Calculations on the cleavage of the Si–C bond in Si(OH)3-C(SiH3)3 (model cluster for SiC or SiCO) by aqueous OH⁻ (3 further explicit waters, etchant at 1 mol/L, associative path) with ωB97M-V/SMD//B3LYP-D4 (remark: this method missed its lab check; the change with temperature is unreliable) yield a Gibbs free energy barrier at 80 °C (largest rise from the reactants or any preceding minimum) of 63.4 kJ mol⁻¹ and a per-bond log10 TST rate (rate in s⁻¹) for 1 M etchant at T = 80 °C of 3.5.

With ωB97M-V/SMD//B3LYP-D4, we obtain for the aqueous cleavage of the Si-Ge bond of SiH2(GeH3)-GeH3 (a cluster model of SiGe) by water (helped by HF) (3 further explicit waters, etchant at 1 mol/L, direct path with no adduct) (remark: this method missed its lab check; the change with temperature is unreliable; ωB97M-V's barriers for Ge and SiGe are far above those from measured etch rates) a Gibbs free energy barrier at 80 °C (largest rise from the reactants or any preceding minimum) of 134.5 kJ mol⁻¹ and a per-bond log10 TST rate (rate in s⁻¹) for 1 M etchant at T = 80 °C of -7.0.

Calculations on the reaction of TaO(OH)2-NHTaO(OH)2 (a model cluster for the oxidized tantalum nitride surface) with H2O2 in water that breaks the Ta–N bond without O–O cleavage (3 further explicit waters, etchant at 1 mol/L, a path on which the metal first binds the new group) with ωB97M-V/SMD//B3LYP-D4 (remark: this method missed its lab check; the change with temperature is unreliable; rough, as its top isn't a saddle; the metal has fewer neighbors than in many solids, so may react far more easily than its film; the metal may hold too few waters; ωB97M-V's barriers on metals are below measured ones; forms with a further bridge, which can be much lower, were left out) yield a Gibbs free energy barrier at 80 °C (largest rise from the reactants or any preceding minimum) of 31.7 kJ mol⁻¹ and a per-bond log10 TST rate (rate in s⁻¹) for 1 M etchant at T = 80 °C of 8.2.

With ωB97M-V/SMD//B3LYP-D4, we obtain for neutral aqueous hydrolysis of Ga(OH)2(H2O)–PH2 (a cluster mimicking GaP) at the Ga–P bond (4 further explicit waters, in pure water, hydrolysis) (remark: this method missed its lab check; the change with temperature is unreliable; the metal has fewer neighbors than in many solids, so may react far more easily than its film; the metal may hold too few waters; ωB97M-V's barriers on metals are below measured ones) a Gibbs free energy barrier at 80 °C (largest rise from the reactants or any preceding minimum) of 77.0 kJ mol⁻¹, a log10 of the Eyring rate constant per bond (s⁻¹) in pure water at 80 °C of 1.5, a Gibbs free energy barrier at 160 °C (largest rise from the reactants or any preceding minimum) of 93.6 kJ mol⁻¹ and a log10 of the Eyring rate constant per bond (s⁻¹) in pure water at 160 °C of 1.7.

Calculations on the aqueous cleavage of the Si-C bond of Si(OH)3-C2H5 (a cluster model of a low-k film, as made or after a plasma) by F⁻ (3 further explicit waters, etchant at 1 mol/L, associative path) with ωB97M-V/SMD//B3LYP-D4 (remark: this method missed its lab check; the change with temperature is unreliable) yield a Gibbs free energy barrier at 80 °C (largest rise from the reactants or any preceding minimum) of 182.6 kJ mol⁻¹ and a per-bond log10 TST rate (rate in s⁻¹) for 1 M etchant at T = 80 °C of -14.1.

Calculations on Si–Si bond breaking by F⁻ attack on SiH2(OH)-SiF3 in water (cluster model for Si) (3 further explicit waters, etchant at 1 mol/L, associative path) with ωB97M-V/SMD//B3LYP-D4 (remark: this method missed its lab check; the change with temperature is unreliable) yield a Gibbs free energy barrier at 80 °C (largest rise from the reactants or any preceding minimum) of 36.0 kJ mol⁻¹ and a per-bond log10 TST rate (rate in s⁻¹) for 1 M etchant at T = 80 °C of 7.5.

With ωB97M-V/SMD//B3LYP-D4, we obtain for the aqueous cleavage of the Ge-Ge bond of GeH2(GeH3)-GeH3 (a cluster model of germanium) by HF2⁻ with NH4⁺ (3 further explicit waters, etchant at 1 mol/L, its parts already together, direct path with no adduct) (remark: this method missed its lab check; the change with temperature is unreliable; ωB97M-V's barriers for Ge and SiGe are far above those from measured etch rates) a Gibbs free energy barrier at 80 °C (largest rise from the reactants or any preceding minimum) of 160.7 kJ mol⁻¹ and a lg(k/s⁻¹) per bond from Eyring theory at 80 °C and c(preassociated etchant) = 1 mol/L of -10.9.

With ωB97M-V/SMD//B3LYP-D4, we obtain for HCl-induced splitting of Si(OSiH3)2(OH)-OSiH3 (SiO2 model cluster) at its Si–O bond under aqueous conditions (3 further explicit waters, etchant at 1 mol/L, its parts already together, direct path with no adduct) (remark: this method missed its lab check; the change with temperature is unreliable) a Gibbs free energy barrier at 80 °C (largest rise from the reactants or any preceding minimum) of 96.2 kJ mol⁻¹ and a lg(k/s⁻¹) per bond from Eyring theory at 80 °C and c(preassociated etchant) = 1 mol/L of -1.4.

Calculations on NH2O⁻ attack on cluster-modeled low-k organosilicate (Si(OSiH3)3-CH3) in water with Si-C bond rupture (3 further explicit waters, etchant at 1 mol/L, associative path) with ωB97M-V/SMD//B3LYP-D4 (remark: this method missed its lab check; the change with temperature is unreliable; B3LYP-D4 and ωB97M-V disagree, so the saddle may be misplaced) yield a Gibbs free energy barrier at 80 °C (largest rise from the reactants or any preceding minimum) of 134.4 kJ mol⁻¹ and a per-bond log10 TST rate (rate in s⁻¹) for 1 M etchant at T = 80 °C of -7.0.

Calculations on Ge-H cleavage in GeH(GeH3)(OH)-H by F⁻ (Ge cluster model, aqueous) (3 further explicit waters, etchant at 1 mol/L, associative path) with ωB97M-V/SMD//B3LYP-D4 (remark: this method missed its lab check; the change with temperature is unreliable; rough, as its top isn't a saddle; ωB97M-V's barriers for Ge and SiGe are far above those from measured etch rates) yield a Gibbs free energy barrier at 80 °C (largest rise from the reactants or any preceding minimum) of 156.9 kJ mol⁻¹ and a per-bond log10 TST rate (rate in s⁻¹) for 1 M etchant at T = 80 °C of -10.3.

Calculations on aqueous-phase Si–C scission by HF in the Si(OH)3-CH2SiH3 cluster model of SiC or SiCO (2 further explicit waters, etchant at 1 mol/L, dissociative path) with ωB97M-V/SMD//B3LYP-D4 (remark: this method missed its lab check; the change with temperature is unreliable) yield a Gibbs free energy barrier at 80 °C (largest rise from the reactants or any preceding minimum) of 169.9 kJ mol⁻¹ and a per-bond log10 TST rate (rate in s⁻¹) for 1 M etchant at T = 80 °C of -12.3.

With ωB97M-V/SMD//B3LYP-D4, we obtain for aqueous-phase Si–N bond cleavage by H2O, aided by ethylenediamine, in the SiN_x model cluster Si(NH2)3-NHSiH3 (3 further explicit waters, etchant at 1 mol/L, associative path) (remark: this method missed its lab check; the change with temperature is unreliable; probably overstates the barrier, as another protonated group would leave first; ωB97M-V's Si-N barriers are far below those from measured etch rates) a Gibbs free energy barrier at 80 °C (largest rise from the reactants or any preceding minimum) of 77.9 kJ mol⁻¹ and a per-bond log10 TST rate (rate in s⁻¹) for 1 M etchant at T = 80 °C of 1.3.

With ωB97M-V/SMD//B3LYP-D4, we obtain for the aqueous oxidation of the Ge-Ge bond of Ge(GeH3)(SiH3)(OH)-GeH3 (a cluster model of SiGe) by HO2⁻ (3 further explicit waters, etchant at 1 mol/L, one-step oxidation) (remark: this method missed its lab check; the change with temperature is unreliable; ωB97M-V's barriers for Ge and SiGe are far above those from measured etch rates) a Gibbs free energy barrier at 80 °C (largest rise from the reactants or any preceding minimum) of 92.4 kJ mol⁻¹ and a per-bond log10 TST rate (rate in s⁻¹) for 1 M etchant at T = 80 °C of -0.8.

With ωB97M-V/SMD//B3LYP-D4, we obtain for water attack on Si(GeH3)F2–H (molecular model of SiGe) with Si–H bond scission in the aqueous phase (3 further explicit waters, in pure water, associative path) (remark: this method missed its lab check; the change with temperature is unreliable) a Gibbs free energy barrier at 80 °C (largest rise from the reactants or any preceding minimum) of 75.2 kJ mol⁻¹, a log10 of the Eyring rate constant per bond (s⁻¹) in pure water at 80 °C of 1.7, a Gibbs free energy barrier at 160 °C (largest rise from the reactants or any preceding minimum) of 87.7 kJ mol⁻¹ and a log10 of the Eyring rate constant per bond (s⁻¹) in pure water at 160 °C of 2.4.

Calculations on HBr-induced splitting of InCl2(H2O)-PH2 (InP model cluster) at its In–P bond under aqueous conditions (3 further explicit waters, etchant at 1 mol/L, its parts already together, a path on which the metal first binds the new group) with ωB97M-V/SMD//B3LYP-D4 (remark: this method missed its lab check; the change with temperature is unreliable; the metal has fewer neighbors than in many solids, so may react far more easily than its film; the metal may hold too few waters; ωB97M-V's barriers on metals are below measured ones) yield a Gibbs free energy barrier at 80 °C (largest rise from the reactants or any preceding minimum) of 47.5 kJ mol⁻¹ and a lg(k/s⁻¹) per bond from Eyring theory at 80 °C and c(preassociated etchant) = 1 mol/L of 5.8.

With ωB97M-V/SMD//B3LYP-D4, we obtain for silicon–hydrogen bond scission in SiH2F-H on reaction with OH⁻ under aqueous conditions (3 further explicit waters, etchant at 1 mol/L, associative path) (remark: this method missed its lab check; the change with temperature is unreliable) a Gibbs free energy barrier at 80 °C (largest rise from the reactants or any preceding minimum) of 60.2 kJ mol⁻¹ and a per-bond log10 TST rate (rate in s⁻¹) for 1 M etchant at T = 80 °C of 4.0.

With ωB97M-V/SMD//B3LYP-D4, we obtain for neutral aqueous hydrolysis of In(OH)2(H2O)–NH2 (a cluster mimicking InN) at the In–N bond (3 further explicit waters, in pure water, hydrolysis) (remark: this method missed its lab check; the change with temperature is unreliable; the metal has fewer neighbors than in many solids, so may react far more easily than its film; the metal may hold too few waters; ωB97M-V's barriers on metals are below measured ones) a Gibbs free energy barrier at 80 °C (largest rise from the reactants or any preceding minimum) of 48.0 kJ mol⁻¹, a log10 of the Eyring rate constant per bond (s⁻¹) in pure water at 80 °C of 5.8, a Gibbs free energy barrier at 160 °C (largest rise from the reactants or any preceding minimum) of 61.6 kJ mol⁻¹ and a log10 of the Eyring rate constant per bond (s⁻¹) in pure water at 160 °C of 5.5.

With ωB97M-V/SMD//B3LYP-D4, we obtain for aqueous acid attack by H3O⁺ on cluster-modeled HfO2 (Hf(OH)3-OHf(OH)3) with hydrolytic Hf-O bond rupture (1 further explicit water, etchant at 1 mol/L, hydrolysis) (remark: this method missed its lab check; the change with temperature is unreliable; the metal has fewer neighbors than in many solids, so may react far more easily than its film; the metal may hold too few waters; with so few waters the separated reactants lie too high, so the etchant seems too reactive; ωB97M-V's barriers on metals are below measured ones; forms with a further bridge, which can be much lower, were left out) a Gibbs free energy barrier at 80 °C (largest rise from the reactants or any preceding minimum) of 62.1 kJ mol⁻¹, a per-bond log10 TST rate (rate in s⁻¹) for 1 M etchant at T = 80 °C of 3.7, a Gibbs free energy barrier at 160 °C (largest rise from the reactants or any preceding minimum) of 64.1 kJ mol⁻¹ and a per-bond log10 TST rate (rate in s⁻¹) for 1 M etchant at T = 160 °C of 5.2.

Calculations on the aqueous oxidation of the Si-Si bond of Si(OH)-Si under the dimer of a nine-atom cage cut from Si(100) and capped with H (a cluster model of silicon) by HO2⁻ (3 further explicit waters, etchant at 1 mol/L, multistep oxidation) with ωB97M-V/SMD//B3LYP-D4 (remark: this method missed its lab check; the change with temperature is unreliable) yield a Gibbs free energy barrier at 80 °C (largest rise from the reactants or any preceding minimum) of 32.0 kJ mol⁻¹ and a per-bond log10 TST rate (rate in s⁻¹) for 1 M etchant at T = 80 °C of 8.1.

With ωB97M-V/SMD//B3LYP-D4, we obtain for aqueous-phase Si–N bond breaking by HF in silicon nitride modeled by the Si(NH2)2F-NHSiH3 cluster (no further explicit waters, etchant at 1 mol/L, associative path) (remark: this method missed its lab check; the change with temperature is unreliable; probably overstates the barrier, as another protonated group would leave first; ωB97M-V's Si-N barriers are far below those from measured etch rates) an overall free-energy barrier ΔG‡ (80 °C, largest climb from the reactants or any earlier minimum, even an off-pathway one) of 125.8 kJ mol⁻¹ and a per-bond log10 TST rate (rate in s⁻¹) for 1 M etchant at T = 80 °C of -5.7.

With ωB97M-V/SMD//B3LYP-D4, we obtain for the Si–N scission of a water-solvated silicon nitride cluster (SiF3-N(SiH3)2) by H3PO4 in combination with the H3O⁺ cation (3 further explicit waters, etchant at 1 mol/L, its parts already together, associative path) (remark: this method missed its lab check; the change with temperature is unreliable; ωB97M-V's Si-N barriers are far below those from measured etch rates) a Gibbs free energy barrier at 80 °C (largest rise from the reactants or any preceding minimum) of 46.8 kJ mol⁻¹, a lg(k/s⁻¹) per bond from Eyring theory at 80 °C and c(preassociated etchant) = 1 mol/L of 5.9, a Gibbs free energy barrier at 160 °C (largest rise from the reactants or any preceding minimum) of 63.2 kJ mol⁻¹ and a lg(k/s⁻¹) per bond from Eyring theory at 160 °C and c(preassociated etchant) = 1 mol/L of 5.3.

Calculations on the aqueous cleavage of the Si-Si bond of Si(AsH2)(SiH3)(OH)-SiH3 (a cluster model of silicon with arsenic) by HF (3 further explicit waters, etchant at 1 mol/L, associative path) with ωB97M-V/SMD//B3LYP-D4 (remark: this method missed its lab check; the change with temperature is unreliable) yield a Gibbs free energy barrier at 80 °C (largest rise from the reactants or any preceding minimum) of 104.6 kJ mol⁻¹ and a per-bond log10 TST rate (rate in s⁻¹) for 1 M etchant at T = 80 °C of -2.6.

With ωB97M-V/SMD//B3LYP-D4, we obtain for NH2O⁻ attack on cluster-modeled low-k organosilicate (Si(OSiH3)2(CH3)-OSiH3) in water with Si-O bond rupture (3 further explicit waters, etchant at 1 mol/L, associative path) (remark: this method missed its lab check; the change with temperature is unreliable) a Gibbs free energy barrier at 80 °C (largest rise from the reactants or any preceding minimum) of 53.6 kJ mol⁻¹ and a per-bond log10 TST rate (rate in s⁻¹) for 1 M etchant at T = 80 °C of 4.9.

Calculations on aqueous-phase Si–N bond breaking by HCl in silicon nitride modeled by the Si(NHSiH3)3-NH2 cluster (3 further explicit waters, etchant at 1 mol/L, its parts already together, associative path) with ωB97M-V/SMD//B3LYP-D4 (remark: this method missed its lab check; the change with temperature is unreliable; ωB97M-V's Si-N barriers are far below those from measured etch rates) yield a Gibbs free energy barrier at 80 °C (largest rise from the reactants or any preceding minimum) of 55.7 kJ mol⁻¹ and a lg(k/s⁻¹) per bond from Eyring theory at 80 °C and c(preassociated etchant) = 1 mol/L of 4.6.